First-principles data

When an O atom (bonded to 2 In and 1 Ga; 3.77 Å from the defect) at an O vacancy (charge +2; the missing O was bonded to 1 Ga and 2 Zn; nearest metals Zn at 1.9 Å, Zn at 2.0 Å, Ga at 2.2 Å, Zn at 3.3 Å and Ga at 3.5 Å) in reduced-density amorphous InGaZnO4 (ρ = 5.24 g cm⁻³) is calculated with HSE06 on r2SCAN geometries (remark: such values missed their lab check; a learned potential made the glass; the sign means little, as η is near 1), the ¹⁷O quadrupolar coupling constant C_Q is -3.81 MHz.